First-principles data

Compound; Space group; System; Theory; Remark; Result
tetragonal NbZr2VO8; I-4; -; r2SCAN meta-GGA; doubtful; lattice parameter c 10.40 angstrom
AlB2-type TaB2; -; phosphorus-on-boron substitution, doped with 25% phosphorus and biaxially strained by +0.75% in the (0001) plane; DFT (PBE); -; "lattice parameter c 4.202 angstrom; average bond length at the dopant site (3 nearest neighbors) 1.981 angstrom; relative change in volume per atom 24.99 %"